Calculations on Ba2BiNbO6 [P4/mmm] with GGA-PBE yield an E_f of -2.3 eV/atom.
Calculations on InGaS2 [P-3m1] (+0.75% biaxial strain in the (0001) plane) with PET-OMAD-S+D3(BJ) (machine-learned potential) yield an average volume per atom of 23 Å^3/atom.
Calculations on AgIn2Ge2 [I4_1/amd] with GGA-PBE (remark: doubtful) yield an electronic density of states near the Fermi level (within about 0.2 eV) of 0.420 states/eV per atom.
Calculations on BaInP [I4_1md] (4.5 GPa) with DFT-LDA yield an average volume per atom of 26 Å^3/atom.
With r2SCAN meta-GGA, we obtain for Al3PAs2 [Imm2] (remark: doubtful) an effective mass of electrons of 0.32 mₑ.
With GFN1-xTB (tight binding), we obtain for a nanosheet of ordered W0.5Mo0.5S2 (both in-plane lattice constants changed by +0.75%) a strain energy of 1.300 meV atom⁻¹ and a mean in-plane 2D stress (positive = tensile) of 0.896 N/m.
With MACE-MPA-0 (machine-learned potential), we obtain for Cs4BiSbCl12 [P-3m1] an average volume per atom of 41 Å^3/atom.
Calculations on MnAu2 [I4/mmm] (at 5 GPa) with GGA-PBEsol yield a total magnetic moment per atom of 1.3 μB per atom. Measurements on MnAu2 (I4/mmm) at ambient pressure find a saturation moment per atom of 1.16 μB (in a saturating field, field-induced ferromagnetic state, above 20 kOe).
With DFT-LDA, we obtain for antifluorite potassium oxide a static relative permittivity of 8. Measurements on it find a static permittivity of 16 (at 450 MHz).
With GGA-PBEsol, we obtain for NbTi3O8 [C222] (biaxially strained by +1% in the (001) plane) (remark: doubtful) an electronic density of states near the Fermi level (within about 0.4 eV) of 0.359 states/eV per atom.
With vdW-DF-cx, we obtain for TiWO5 [I4mm] (in the unit cell of SnWO5) (remark: doubtful) an orientationally averaged effective hole mass (harmonic average) of 1.565 mₑ.
With GFN1-xTB (tight binding), we obtain for ordered In0.5Ga0.5N [R-3m] (16 GPa) a minimum optical phonon frequency ω_min at the Γ point (imaginary modes negative) of 126.3 1/cm.
With GLLB-SC, we obtain for w-boron nitride (uniaxial strain ε = +1.2% along [1-100]) an orientationally averaged effective hole mass (harmonic average) of 0.711 mₑ.
With PW91, we obtain for lithium monoarsenide [P4/mmm] an electronic density of states near the Fermi level (within about 0.2 eV) of 0.259 states/eV per atom.
With PET-MAD-S 1.6 (machine-learned potential), we obtain for HfTi2Nb2N5 [R-3m] (uniaxial strain ε = +1.2% along [11-20]) an average volume per atom of 11 Å^3/atom.
Calculations on MgCuO2 [Ama2] with GGA-PBE yield a calculated density of 3.944 g/cc, a mean distance to the closest neighbouring atom of 1.962 angstrom, a cell length a of 6.473 angstrom, a lattice parameter b of 7.924 angstrom, a c lattice constant of 7.871 angstrom and a mean bond length between the Cu site and its 4 nearest neighbours of 1.990 angstrom.